SnRb2Br4Cl2 (I4/mmm, #139) by SevenNet-l3i5 (machine-learned potential) → V/N 35.2 A^3/atom
AgZnPt2 (P4/mmm, #123), point defect Li_Ag, site fraction 1/8 by r²SCAN → density of states within about 0.4 eV of the Fermi energy 0.385 states/eV per atom
ordered CuIn0.5Ga0.5O2 (P-6m2, #187), point defect F_O (site 4 of 4), site fraction 1/24 by PBE → a-axis length 3.193 Å, lattice parameter c 23.46 Å, d_avg (doped site to nearest atom) 1.902 Å, relative change in volume per atom 1.184 %
hcp Mg by vdW-DF-C09 → c-axis resistivity scaling figure of merit (ρ0λ) 8.967 10⁻¹⁶ Ω m²